First-principles data

gaseous CH2FCN, name: fluoroacetonitrile by ωB97M-V//ωB97X-D3(BJ) => C 2p contribution to the orbital occupied by the extra electron in the strongly stretched anion 52 %, F 2p contribution to the orbital occupied by the extra electron in the strongly stretched anion 22 %, N 2p contribution to the orbital occupied by the extra electron in the strongly stretched anion 22 %, root-mean-square radius of the extra electron's orbital in the much stretched anion 1.8 Å
gaseous CHF2CN, name: difluoroacetonitrile by ωB97M-V//ωB97X-D3(BJ) (remark: the ion is at best metastable) => C 2p contribution to the orbital occupied by the extra electron in the strongly stretched anion 45 %, F 2p contribution to the orbital occupied by the extra electron in the strongly stretched anion 26 %, N 2p contribution to the orbital occupied by the extra electron in the strongly stretched anion 22 %, root-mean-square radius of the extra electron's orbital in the much stretched anion 1.8 Å